formula; symmetry; functional; N(E) within ~0.2 eV of EF [states/eV per atom]
Y3PbC; Pm-3m; DFT-LDA; 0.474